Calculated properties

Crystal & System & Method & Remark & Result \\
\hline
substrate-free Hf$_{0.5}$Zr$_{0.5}$O$_2$ film 6 cation layers thick, cut parallel to the (101) plane of the tetragonal P42/nmc crystal & indexed on a 3.6 × 3.6 × 5.2 Å cell, Hf and Zr in alternate planes, bare, doped with 1 Si for Hf per 45 Å² cell, dopants in the middle layers & PBEsol on r²SCAN+rVV10 geometries & not checked against measurements & solution energy (taking up α-cristobalite and giving off monoclinic HfO2) 0.674 eV per Si; magnitude of the change on doping in the vacuum-level step 0.07 eV \\
a free-standing (-111) film of 6 cation layers cut from monoclinic (P21/c) HfO2 & bare, doped with 1 Si for Hf per 44 Å² cell, dopants in the second cation layer & r²SCAN on r²SCAN+rVV10 geometries & not checked against measurements & solution energy (taking up α-cristobalite and giving off monoclinic HfO2) 2.163 eV per Si; change on doping in the vacuum-level step (face near the dopants minus far face) -0.10 eV \\